Computed values

| Compound | Symmetry | Case | Theory | Remark | Result |
|---|---|---|---|---|---|
| amorphous InGaZnO4 (cooled at 3 K/ps) | - | O atom (neighbours Ga at 1.88 Å (which has 4 O), Ga at 1.92 Å (3 O), Ga at 1.96 Å (5 O); 5.45 Å from the defect) at an O vacancy holding one H (charge 0; as H on metal; the missing O was bonded to 1 In and 2 Ga; nearest metals Ga at 1.8 Å, Ga at 2.2 Å, In at 2.4 Å, In at 3.2 Å and In at 3.7 Å) | r2SCAN | a learned potential made the glass; it may ionize in a larger cell; this form is never the stable one in HSE06 | net s spin on the atom (in its PAW sphere) 0.010 electrons; net p spin on the atom (in its PAW sphere) 0.052 electrons |
| O vacancy in the vicinity of the a-Al2O3/a-HfO2 interface | - | depth in a-Al2O3 = 1.9 Å, relative to interface 1 | TASK | one site in one model; a lower structure may be missing; the same calculation in HSE06 missed its lab check | transition level above valence band of amorphous HfO2 (+2/0) 3.56 eV |
| single W atom on suspended single-layer 1T-HfS2 with one V_S in the top face | - | - | RPBE on r2SCAN+rVV10 geometries | not checked against measurements; assumes that the spin changes freely | barrier to pass through the sheet from its deepest site 2.12 eV |
| As• defect bonded to one each of Al, Ga and In near the Al2O3/In0.5Ga0.5As(001) (As-terminated) interface | - | 1.1 Å into the In0.5Ga0.5As from interface 1, the upper As-terminated (001) face of In0.5Ga0.5As against Al2O3, total charge 0, reaction: among the atoms of As• + NH3, a step that breaks As-As and N-H and forms As-H and As-N | HSE06 | one path at one site in one model; a more direct path may be much lower; an end point may not be fully relaxed; not checked against measurements | forward barrier 1.24 eV; reverse barrier 0.51 eV |
| α-aluminum oxide | - | Rh_i, charge +1, spin 1, about S6 symmetry, nucleus: Al with 6 O at 1.82 to 2.09 Å and 1 Rh at 2.24 Å, 2.24 Å from the atom with the most spin, mean of 2 alike | HSE06 | the isotropic part lacks core polarization | isotropic ²⁷Al hyperfine coupling a -16.2 MHz; axial ²⁷Al hyperfine coupling b (A∥ = a + 2b) 0.73 MHz |
| adsorbate-free Ta(110) | - | C atom (in C5H12AlO; bonded to 3 H and C) of reacted AlMe2(OiPr) (split into C5H12AlO (on Ta) and H (on Ta)), adsorption density 0.81 nm⁻² | PBEsol ΔSCF on r2SCAN+rVV10 geometries | its lab check passed, but had no case like this; other products may be lower | core-level C 1s binding energy (from the Fermi level, calibrated to one measured line) 285.19 eV |
| wurtzite AlN | P63mc | Cd on Al's site, charge +1, spin 1, about C1 symmetry, nucleus: Al with 4 N at 1.87 to 1.89 Å, 1.89 Å from the atom with the most spin, the lower in isotropic coupling's size of 2 such | r2SCAN on HSE06 geometries | the isotropic part lacks core polarization | isotropic ²⁷Al hyperfine coupling a -10.4 MHz; axial ²⁷Al hyperfine coupling b (A∥ = a + 2b) 0.23 MHz |
| gas-phase reaction MoH2Cp2 + SiCl(OSiH3)3 → MoHCp2Cl + SiH(OSiH3)3 | - | second reactant: a molecular model of a chloride; surface modeled: silica | ωB97M-V//ωB97X-D3(BJ) | - | Eckart tunneling factor at the highest transition state (100 °C) 1; Eckart tunneling factor at the highest transition state (200 °C) 1; Eckart tunneling factor at the highest transition state (300 °C) 1; Eckart tunneling factor at the highest transition state (400 °C) 1 |
| SiC | P63mc | recoiling Si atom, 4H polytype, on one of the polytype's inequivalent sites, bonded to 4 C, 192-atom cell at 0 K, kicked about 3° off [0001], 3° from pointing at a bonded neighbour, on a line that passes 0.1 Å from the C atom 1.9 Å ahead, one trajectory after a recoil of 61.6 eV | r2SCAN molecular dynamics | - | potential energy over the perfect crystal's (at 36.92 fs) 38.89 eV; potential energy over the perfect crystal's (at 56.14 fs) 46.25 eV; potential energy over the perfect crystal's (at 82.6 fs) 36.82 eV; potential energy over the perfect crystal's (at 123.22 fs) 24.68 eV; potential energy over the perfect crystal's (at 183.95 fs) 23.63 eV; potential energy over the perfect crystal's (at 276.5 fs) 21.35 eV |
| β-Si3N4(0001) with NH2 and NH coverages of 6.0 and 6.0 nm⁻² | - | band of the N-C stretch of CH2 bonded to C and N (mixed with the N-C stretch of CH3 bonded to N; the higher in wavenumber of 2 such; one mode per cell) at the reacting site before the step N-Hf(NH2)(NEtMe)2* + NH3 → N-Hf(NH2)2(NEtMe)* + HNEtMe (earlier: Hf(NEtMe)4 binds at N-H and loses NEtMe as HNEtMe, then NH3 replaces the grafted group's NEtMe with NH2, releasing HNEtMe), 1.5 nm² surface cell | rev-vdW-DF2 | such values missed their lab check in r2SCAN+rVV10 | harmonic wavenumber 1141 cm-1 |
| wurtzite gallium nitride | No. 186 | As_N–As_N center, total magnetic moment 1 μB for q = +1 and 0 μB for q = 0 | r2SCAN | - | mass-weighted displacement ΔQ between the charge states (+1/0) 2.53 amu^½ Å; largest displacement of an atom between the charge states (+1/0) 0.14 Å |
| tetragonal zirconium trialuminide | No. 139 | substitutional H (H_Al) in the off-centre configuration, Al sublattice 4d, Strukturbericht D0_23 | PBEsol | not checked against measurements | formation energy relative to that of H's most stable site (extreme Al-rich limit, where a native defect costs no energy) 2.16 eV; formation energy relative to that of H's most stable site (extreme Zr-rich limit, where a native defect costs no energy) 1.29 eV; formation energy relative to that of H's most stable site (chemical potentials midway between their two extremes) 1.72 eV |
| a-In–Ga–Zn–O with cation ratio In:Ga:Zn = 1:3:2 | - | O atom (bonded to 1 In and 2 Ga; 3.48 Å from the defect) at an O vacancy holding one H (charge +1; as H on metal; the missing O was bonded to 3 Ga; nearest metals Ga at 1.8 Å, Ga at 1.8 Å, Ga at 3.3 Å, Ga at 3.4 Å and Ga at 3.4 Å) | r2SCAN | such values missed their lab check; a learned potential made the glass | quadrupole coupling C_Q of ¹⁷O 5.15 MHz; field-gradient asymmetry η 0.81 |
| amorphous Ga-Zn oxide (Ga:Zn = 5:1) | - | Ga atom (neighbours O at 1.86, 1.87 and 1.93 Å; H at 1.53 Å; nearest metal Ga at 2.81 Å; 1.53 Å from the defect) at interstitial H (charge -1; as H on metal; nearest metals Ga at 1.5 Å, Zn at 2.2 Å, Ga at 2.7 Å, Ga at 3.0 Å and Ga at 3.3 Å) | r2SCAN ΔSCF | not checked against measurements; a learned potential made the glass; usually not the lowest form at this charge; includes a lasting rearrangement of the glass; without the cell's charged background, about 0.2 eV higher per unit of positive charge | core-level Ga 2p binding-energy shift (relative to its element's mean in the defect-free film) 0.01 eV |
| amorphous In-Zn oxide (In:Zn = 1:3) | - | Zn atom (bonded to 4 O; 3.16 Å from the defect) at an O vacancy with one H 3.0 Å away (charge -1; as H on metal; the missing O was bonded to 1 In and 3 Zn; the metals nearest to the vacant site are Zn at 1.4 Å, Zn at 1.5 Å, In at 2.1 Å, Zn at 2.5 Å and Zn at 3.2 Å) | r2SCAN | such values missed their lab check; a learned potential made the glass; it may ionize in a larger cell; metals trap two of the electrons, and in HSE06 such forms are almost never as stable as charge +1 | quadrupole coupling C_Q of ⁶⁷Zn 23.6 MHz; field-gradient asymmetry η 0.68 |
| the product complex of the gas-phase protolysis Ru(CH3)Cp(CO)2 + HI → Ru(CH3)I(CO)2 + CpH | - | singlet | ωB97X-D3(BJ) | - | H-C distance (bond that the reaction forms) 1.09 Å; H-C Mayer bond order (bond that the reaction forms) 0.95 |
| SiO2 on Si0.5Ge0.5(001) coherently strained to Si | - | Si dangling bond (backed by two Si and one Ge, a model of the Pb1 centre) with added F near the interface, 1.0 angstroms inside the Si0.5Ge0.5 from interface 1 | HISS | one site in one model; the site was built around H, so may be tight; a lower structure may be missing; not checked against measurements | binding energy (positive if bound) relative to a free F atom (charge 0 before and after) 5.46 eV; binding energy (positive if bound) relative to a free F atom (Fermi level at the VBM of Si0.5Ge0.5) 5.46 eV; binding energy (positive if bound) relative to a free F atom (Fermi level at mid-gap of Si0.5Ge0.5) 5.46 eV; binding energy (positive if bound) relative to a free F atom (Fermi level at the CBM of Si0.5Ge0.5) 5.29 eV |
| rutile germania | - | F_O–Si_Ge center, charge +1, C2v symmetry, local vibrational mode: the highest of 2, mostly of atoms other than the defect's Si and F | r2SCAN | its lab check passed, but had no case like this; may lie within the host's longitudinal optical band | harmonic wavenumber 901 cm-1; harmonic wavenumber (³⁰Si in place of ²⁸Si at the defect's Si) 899 cm-1; harmonic wavenumber (¹⁸O in place of ¹⁶O at an O 1.70 Å from the defect's Si) 872 cm-1 |
| Ta/NiAl(110) (single adatom, bare surface) | - | - | r2SCAN+rVV10 | this method missed its lab check on metal adatoms | adsorption energy from the free atom (negative if bound) -5.300 eV |
| α-cristobalite SiO2(101) with 4.9 single silanols per nm² | - | reaction O-SbBr2* + H2O → O-SbBr(OH)* + HBr (co-reactant's ligand exchange; following O-H* + SbBr3 → O-SbBr2* + HBr; the grafted Sb is bonded to one O of the surface), 1.63 nm² cell | ωB97M-V//r2SCAN+rVV10 | r2SCAN+rVV10 missed its lab check on barriers; a barrierless path may exist; a lower path may exist | activation barrier (from the adsorbed state) 1.04 eV; transition-state energy (relative to the separated reactants) 0.37 eV; reverse barrier (from the adsorbed products) 0.10 eV; overall barrier (largest rise from any state to a later one, desorption included) 1.21 eV |
| Cl substituting for Si at the coincidence interface of Pnma NiSi(010) with Ta-terminated WC-type TaN(0001) | - | substituting for Si 1.0 Å from the interface plane, one solute atom per 1.42 nm², matched at 5:19 surface cells, rotated by 7.4°, TaN strained by 3.5% and -3% | r2SCAN | not checked against measurements; an idealized interface, with no sites tried inside the TaN | segregation energy from a substitutional site in bulk NiSi (negative if bound) -0.59 eV |
| unsupported (010) nanosheet comprising 4 cationic layers of orthorhombic Pca21-Hf0.5Zr0.5O2 | - | c as the polar axis, Hf layers alternating with Zr layers, each surface carrying 2 adsorbed H2O per 27 Å² | PBEsol on r2SCAN+rVV10 geometries | not checked against measurements | energy relative to the bulk monoclinic (P21/c) phase and free H2O at 0 K -23.0 meV per cation |
| beta-Ga2O3 | C2/m | Be on Ga's site next to Cl on O's site, charge 0, on the Ga site with 4 O at 1.84 to 1.87 Å and the O site with 3 Ga at 1.84 to 1.94 Å, atom: O with 1 Be at 1.63 Å and 3 Ga at 2.04 to 2.06 Å, 1.6 Å from the defect | r2SCAN | - | Bader charge of O (ground state) -1.44 e; change in the Bader charge of O (from the perfect crystal) -0.13 e |
| clean 2×1-reconstructed Si(001) surface | - | band of the Ge-H stretch of GeH3 bonded to Si (the lower in wavenumber of 2 such; one mode per cell) at the reacting site after the step GeH4(g) → GeH3* + H* (at the two atoms of one dimer (bare Si and bare Sn)), 2.4 nm² surface cell | r2SCAN+rVV10 | the product may have lower forms | harmonic wavenumber 2100 cm-1; anharmonic wavenumber (Morse estimate) 2016 cm-1; harmonic wavenumber with D in place of H 1491 cm-1 |